{"compound": "YZrNO2", "space_group": "I212121", "method": "HSE06", "electron effective mass [electron masses]": 0.55}
{"compound": "AlO3Si", "space_group": "#162", "system": "uniaxial strain ∥ [1-100]: -2%", "method": "HSE06", "remark": "doubtful", "electron effective mass [electron masses]": 2.40}
{"compound": "C10H4F2O2Te", "space_group": "Pnma", "method": "r2SCAN+D3(BJ)", "remark": "doubtful", "electron effective mass [electron masses]": 2.48}
{"compound": "C2H4O2SSe", "space_group": "#7", "system": "at 1.5 GPa", "method": "r2SCAN+rVV10+SOC", "electron effective mass [electron masses]": 0.90}
{"compound": "N", "space_group": "#15", "system": "at 6 GPa", "method": "LDA", "electron effective mass [electron masses]": 1.45}
{"compound": "CsFeH6RbZn", "space_group": "#156", "method": "r²SCAN", "remark": "doubtful", "electron effective mass [electron masses]": 1.68}
{"compound": "C4H5N3O2", "space_group": "#1", "system": "at 4 GPa", "method": "HSE06+D3", "remark": "doubtful", "electron effective mass [electron masses]": 2.47}
{"compound": "F6SbTl", "space_group": "#148", "method": "TM", "electron effective mass [electron masses]": 0.94}
{"compound": "C4H9NO3", "space_group": "P212121", "method": "rVV10", "remark": "doubtful", "electron effective mass [electron masses]": 7.51}
{"compound": "As2CaO8Sn", "space_group": "#12", "method": "r²SCAN", "electron effective mass [electron masses]": 0.45}
{"compound": "CdF6Hf", "space_group": "#148", "method": "r²SCAN", "electron effective mass [electron masses]": 0.64}
{"compound": "In4Al2P3As3", "space_group": "P3m1", "method": "GGA-PBEsol", "electron effective mass [electron masses]": 0.05}
{"compound": "AlBiHfPt2Zr", "space_group": "#82", "method": "r²SCAN", "electron effective mass [electron masses]": 0.69}
{"compound": "AsInKLi", "space_group": "#160", "method": "GGA-PBEsol", "remark": "doubtful", "electron effective mass [electron masses]": 0.31}
{"compound": "Br5Rb2STa", "space_group": "#107", "method": "HSE06", "remark": "doubtful", "electron effective mass [electron masses]": 1.37}
{"compound": "C10H6Te2", "space_group": "P-1", "system": "-3.6% biaxial strain in the (001) plane", "method": "r2SCAN+D3(BJ)", "electron effective mass [electron masses]": 1.42}
{"compound": "BrClPb", "space_group": "#65", "system": "using the CaBrCl cell parameters", "method": "GLLB-SC", "electron effective mass [electron masses]": 0.31}
{"compound": "macedonite (O3PbTi)", "method": "GGA-PBEsol", "remark": "doubtful: it relaxed to a cell whose proportions differ from the given one's by over 8%", "electron effective mass [electron masses]": 0.83}
{"compound": "BiInSe6Zn3", "space_group": "#146", "method": "vdW-DF2", "electron effective mass [electron masses]": 0.22}
{"compound": "LiRuSiV", "space_group": "#216", "method": "r²SCAN", "electron effective mass [electron masses]": 0.56}
{"compound": "C12H8AgN5O3", "space_group": "#5", "method": "vdW-DF", "remark": "doubtful", "electron effective mass [electron masses]": 2.96}
{"compound": "Cl6CsNaTlY", "space_group": "#216", "method": "GGA-PBEsol", "electron effective mass [electron masses]": 0.59}
{"compound": "MgPb4SSe4", "space_group": "I4/m", "method": "GLLB-SC", "electron effective mass [electron masses]": 0.24}
{"compound": "lapieite (CuNiS3Sb)", "system": "(001) biaxial strain, ε = +1%", "method": "GGA-PBEsol", "remark": "doubtful: the gap is so narrow that the bands may be inverted", "electron effective mass [electron masses]": 0.41}
{"compound": "C10H6Tl2F4N4", "space_group": "#12", "system": "at 3 GPa", "method": "GLLB-SC", "electron effective mass [electron masses]": 1.67}
{"compound": "CoP4Rh3S4", "space_group": "#146", "method": "r²SCAN", "electron effective mass [electron masses]": 0.65}
{"compound": "Hf2S2Se4Sn", "space_group": "#156", "method": "LDA", "remark": "doubtful: the gap is so narrow that the bands may be inverted", "electron effective mass [electron masses]": 0.42}
{"compound": "CrO6RbTe", "space_group": "#149", "system": "at 5 GPa", "method": "r²SCAN", "electron effective mass [electron masses]": 3.68}
{"compound": "LiS", "space_group": "#194", "method": "HSE06", "electron effective mass [electron masses]": 0.54}
{"compound": "Ba2BrI3", "space_group": "#164", "method": "GGA-PBEsol", "remark": "doubtful: two programs disagree under PBEsol", "electron effective mass [electron masses]": 0.40}
{"compound": "C10H2I2O2S2", "space_group": "P21/c", "system": "at 4.5 GPa", "method": "HSE06+D3(BJ)", "remark": "doubtful", "electron effective mass [electron masses]": 1.55}
{"compound": "Ga2Se4Te", "space_group": "#87", "system": "uniaxial strain ∥ [001]: -1%", "method": "r²SCAN", "electron effective mass [electron masses]": 0.27}